DFT results

[DFT-r2SCAN] zinc blende CdS (space group F-43m, #216), Ba-on-Cd substitution: unpaired-spin count for q = +1 = 1, unpaired-spin count for q = 0 = 0.0
[DFT-r2SCAN] MgSe4Zn3 (space group P-43m, #215), As-on-Se substitution, atomically ordered alloy (remark: the spin is unsure): unpaired-spin count for q = +2 = 1, unpaired-spin count for q = 0 = 1, unpaired-spin count for q = -1 = 0.0, local magnetic moment on the As atom in charge state +2, within its PAW sphere = 0.30 μ_B, local magnetic moment on the As atom in charge state 0, within its PAW sphere = 0.30 μ_B
[DFT-r2SCAN] cubic Sc2O3 (space group Ia-3), interstitial Mo (remark: the spin is unsure; a lower state may be missing): unpaired-spin count for q = +6 = 0.0, unpaired-spin count for q = +5 = 1, unpaired-spin count for q = +4 = 2, unpaired-spin count for q = +3 = 3, unpaired-spin count for q = +1 = 1, unpaired-spin count for q = 0 = 0.0